Simulation summary

At the DFT (LDA) level, an O dopant on a N site (site 1 of 2) in hexagonal boron nitride in P-6m2, hexagonal (1 in 18) (remark: doubtful) shows a total spin moment per cell of 0.394 Bohr magnetons and a largest on-site spin moment of 0.015 Bohr magnetons.

According to PBE0, a Br dopant on a S site (site 2 of 2) in hexagonal dipotassium disulfide in P-62m, hexagonal (8.33% Br) (remark: doubtful) has a total spin moment per cell of 1 Bohr magnetons and a largest on-site spin moment of 0.506 Bohr magnetons.

At the revPBE+D3(BJ) level, a neutral native N interstitial in cubic Al3 In1 N4 in P-43m, cubic (32-atom cell) shows a total spin moment per cell of 1 Bohr magnetons and a largest on-site spin moment of 0.443 Bohr magnetons.

According to DFT (r2SCAN), B substituting for Si in MgHfSi2O7 in C2 (1 in 6) has a total spin moment per cell of 1 Bohr magnetons and a largest on-site spin moment of 0.444 Bohr magnetons.

At the DFT-PBEsol level, the neutral Hf vacancy (site 2 of 2) in tetragonal Ge1 Hf2 O8 Si1 in I-4, tetragonal (24-atom cell) (remark: doubtful) shows a total spin moment per cell of 4 Bohr magnetons.

At the RPBE+D3 level, Se substituting for N (site 6 of 8) in Ge3Si3N8 in Pm (1 in 16) shows a total spin moment per cell of 0.981 Bohr magnetons and a largest on-site spin moment of 0.259 Bohr magnetons.

At the DFT-PBEsol level, a Mn dopant on a Li site in α-LiSiNO (1 in 8) shows a total spin moment per cell of 4 Bohr magnetons and a largest on-site spin moment of 3.721 Bohr magnetons.

At the DFT-PBE level, a Cu dopant on a Ru site in marcasite-type ruthenium diantimonide (1 in 8) (remark: doubtful) shows a total spin moment per cell of 0.477 Bohr magnetons and a largest on-site spin moment of 0.119 Bohr magnetons.